Simulation summary

r2SCAN+rVV10 gives a neutral hydrogen interstitial (H_i) in Cr3GaHfSe8 in #160 (26-site supercell, all Δμ = 0 relative to the elemental phases) (remark: doubtful: it includes the strain energy of another functional's geometry) a ΔE_f of 0.86 eV.

SevenNet-l3i5 (machine-learned potential) gives a neutral zinc vacancy (V_Zn) (site 2 of 4) in Mg3AgZn8 in #156 (36-site supercell, all Δμ = 0 relative to the elemental phases) a ΔE_f of 0.41 eV.

r2SCAN meta-GGA predicts that neutral antisite yttrium on the tungsten sublattice (Y_W) in Y3WO7 in #20 (44-site supercell, all Δμ = 0 relative to the elemental phases) has a ΔE_f of -5.51 eV.

r2SCAN meta-GGA predicts that a neutral Pd-on-La antisite (8-fold site) in La2PdGe2 in C2/m (30-atom cell, from the pure elements) has a ΔE_f of 1.97 eV.

r2SCAN+D3(BJ) predicts that a neutral fluorine vacancy (V_F) in CsSrF3 in #167 (30-site supercell, all Δμ = 0 relative to the elemental phases) has a ΔE_f of 6.63 eV.

DFT (PBEsol) gives a neutral gallium interstitial (Ga_i) in CuInGa4Se8 in #111 (28-site supercell, all Δμ = 0 relative to the elemental phases) a ΔE_f of 1.94 eV.

r2SCAN meta-GGA gives a neutral H interstitial in zircon-type ScAsO4 in I41/amd (36-atom cell, from the pure elements) a ΔE_f of 1.37 eV.

DFT (PBEsol) gives a neutral carbon vacancy (V_C) (site 3 of 3) in Ti3Ta2Al2C3 in #160 (40-site supercell, all Δμ = 0 relative to the elemental phases) a ΔE_f of 3.34 eV.

HSE06 hybrid DFT gives a neutral carbon vacancy (V_C) in ordered Ta1.5Nb0.5CN in #187 (32-site supercell, all Δμ = 0 relative to the elemental phases) (remark: doubtful: it includes the strain energy of another functional's geometry) a ΔE_f of 1.27 eV.

r2SCAN meta-GGA predicts that a neutral molybdenum vacancy (V_Mo) in W2Mo in #65 (W-rich environment, 24 atoms per supercell) has a ΔE_f of 3.75 eV.

BEEF-vdW predicts that a neutral germanium vacancy (V_Ge) (8-fold site) in BaMg4Ge3 in #123 (32-site supercell, all Δμ = 0 relative to the elemental phases) (remark: doubtful: it includes the strain energy of another functional's geometry) has a ΔE_f of 2.06 eV.

PET-MAD-S 1.6 (machine-learned potential) gives neutral antisite silicon on the niobium sublattice (Si_Nb) in TiSiNbGe3 in #5 (36-site supercell, all Δμ = 0 relative to the elemental phases) a ΔE_f of 4.01 eV.

DFT (PBEsol) gives a neutral nickel vacancy (V_Ni) in ScNi2P2 in #164 (30-site supercell, all Δμ = 0 relative to the elemental phases) a ΔE_f of 1.80 eV.

HSE06 hybrid DFT gives a neutral O vacancy (site 2 of 3) in ScVP2O8 in C2/m (36-atom cell, from the pure elements) (remark: doubtful: it includes the strain energy of another functional's geometry) a ΔE_f of 4.53 eV.

DFT (PBEsol) predicts that a neutral zinc vacancy (V_Zn) in Cd2ZnSeTe2 in #119 (30-site supercell, all Δμ = 0 relative to the elemental phases) has a ΔE_f of 2.43 eV.

rVV10 gives a neutral Se vacancy in TiSnSe2Te2 in P2/m (24-atom cell, from the pure elements) a ΔE_f of 0.91 eV.

r2SCAN meta-GGA gives a neutral Ge-on-Cu antisite (next to 12 Cu) in Cu7Ge in Fm-3m (32-atom cell, Ge-rich) (remark: doubtful) a ΔE_f of 0.23 eV.

DFT (PBEsol) gives a neutral tin vacancy (V_Sn) (site 3 of 3) in ordered Si0.5Sn0.5 in #5 (Sn-rich environment, 30 atoms per supercell) a ΔE_f of 1.90 eV.

DFT (PBEsol) gives a neutral hafnium vacancy (V_Hf) in Ca2HfTaN4 in #10 (32-site supercell, all Δμ = 0 relative to the elemental phases) a ΔE_f of 5.50 eV.

r2SCAN+SOC predicts that a neutral H interstitial in Ba2CuGa3Ge4 in P-4m2 (30-atom cell, from the pure elements) (remark: doubtful: it includes the strain energy of another functional's geometry) has a ΔE_f of 0.17 eV.

r2SCAN meta-GGA predicts that neutral antisite copper on the palladium sublattice (Cu_Pd) in PdAu6Cu in #123 (32-site supercell, all Δμ = 0 relative to the elemental phases) has a ΔE_f of 0.36 eV.

r2SCAN meta-GGA gives a neutral gold vacancy (V_Au) (12-fold site) in Au7AgGa2Sb2 in #139 (24-site supercell, all Δμ = 0 relative to the elemental phases) a ΔE_f of 0.58 eV.

r2SCAN meta-GGA gives neutral antisite zirconium on the zinc sublattice (Zr_Zn) (next to 4 Al, 4 Zn and 4 Zr) in Zr2Zn3Al3 in #47 (32-site supercell, all Δμ = 0 relative to the elemental phases) a ΔE_f of 1.42 eV.

SevenNet-0 (machine-learned potential) gives a neutral ruthenium vacancy (V_Ru) in Mo2CrRuN4 in #156 (32-site supercell, all Δμ = 0 relative to the elemental phases) a ΔE_f of -1.80 eV.